First-principles data

| formula | symmetry | case | method | remark | result |
|---|---|---|---|---|---|
| ZnInGaO$_4$ | R3m | As$_{In}$, ordered model, charge +2, no free-carrier scattering, 1e20 defects/cm³ | PBEsol (partly with r2SCAN force constants) + T-matrix and Boltzmann transport | the same calculation in r2SCAN missed its lab check on dopants that give free carriers; the defect's scattering is probably a little low; the real, disordered material conducts heat much less well | mean phonon relaxation rate due to defect scattering at 0.5 THz 0.026 ns⁻¹; mean phonon relaxation rate due to defect scattering at 1 THz 0.37 ns⁻¹; mean phonon relaxation rate due to defect scattering at 1.5 THz 1.8 ns⁻¹; mean phonon relaxation rate due to defect scattering at 2 THz 6.7 ns⁻¹ |
| 4H-SiC | P63mc | Re on C's site, 4H polytype, quasi-cubic (k) C site, charge +3, Re relaxed off the site, no free-carrier scattering, 1e20 defects/cm³ | r2SCAN + T-matrix and Boltzmann transport | this method missed its lab check on dopants that give free carriers; the defect's scattering is probably a little low | mean phonon relaxation rate due to defect scattering at 2 THz 5.9 ns⁻¹; mean phonon relaxation rate due to defect scattering at 3 THz 390 ns⁻¹; mean phonon relaxation rate due to defect scattering at 4 THz 370 ns⁻¹; mean phonon relaxation rate due to defect scattering at 6 THz 140 ns⁻¹; mean phonon relaxation rate due to defect scattering at 8 THz 170 ns⁻¹; mean phonon relaxation rate due to defect scattering at 12 THz 220 ns⁻¹ |